{"compound": "ordered Mg0.4Hg0.2Zn0.4Te", "space_group": "R3m", "method": "GGA-PBE", "incompressibility [GPa]": 37}